DFT results

We ran DFT (r2SCAN) on Sr3LaTi4N8 (Pmm2, no. 25) and found that its resistivity times mean free path is 51.1 10⁻¹⁶ Ω m², its resistivity times mean free path, along the best axis is 31.7 10⁻¹⁶ Ω m², its resistivity times mean free path, along the worst axis is 83.7 10⁻¹⁶ Ω m² and its spin polarisation of the current, negative for the minority spin is 0.00 %.
We ran HSEsol on Li4Al2Ti5Nb4O25 (P1, no. 1) and found that its volume is 11.3 Å³ per atom.
When SeOF2 (seleninyl fluoride) (Pca21, no. 29) is calculated with r2SCAN+D4, the magnetic moment is 0.00 μB per atom.
When InAl4P5 (I-4) is calculated with r2SCAN+rVV10, Reuss's bound at 300 K, the Reuss bulk modulus at 300 K by r2SCAN with dispersion forces is 85.8 GPa.
When La2Rh3PdGe4 (P-4m2) is calculated with DFT (r2SCAN), the volume is 18.9 Å³ per atom.
We ran HSE06+D3 on Be3I4Br2 (I-42d, no. 122) and found that its formation energy is -0.77 eV per atom.
We ran Boltzmann equation in PET-MAD, on a structure that the potential relaxed and DFT didn't on Ba4SrV3O12I (P-3) (temperature: 300) and found that its mean width of the phonons, as a share of their frequency, at 300 K by the Boltzmann equation in a learned potential is 10.52 %.
When Zr3WC4 (R-3m, no. 166) is calculated with DFT (r2SCAN), the volume is 12.3 Å³ per atom.